We ran PBE on MoCrRuB2 (Pnnm) and found that its formation enthalpy is -0.36 eV atom⁻¹.
When MnAuLi (I4mm) (spins parallel) is calculated with PBEsol, the cell length a is 3.269 Å, the cell parameter along the c axis is 8.342 Å, the calculated density is 9.645 g/cc and the average nearest-neighbour interatomic distance is 2.678 Å.
We ran mBEEF on CuCNS (P63mc) (-4.5% uniaxial strain along [11-20], other dimensions held) and found that its direction-averaged hole mass m$_h$ (harmonic mean) is 0.930 m_0.
When Li3NbS2Se2 (Cmm2) (+1.6% biaxial strain in the (100) plane) is calculated with SOGGA, the CBM effective mass is 1.72 m_0.
When LiScBaSSe$_2$ (Cmcm) is calculated with rSCAN (remark: doubtful: it includes the strain energy of another functional's geometry), the formation enthalpy is -2.06 eV atom⁻¹.
We ran LDA on VGe (P2$_1$3) and found that its average volume per atom is 13.6 A^3/atom.
When Ca4PdO6 (R-3c) is calculated with HSE06@PBE, the computed minimum direct band gap is 3.638 eV.
When Cd$_4$MgS$_3$Se$_2$ (R3m) is calculated with PBEsol, the average volume per atom is 25.6 A^3/atom.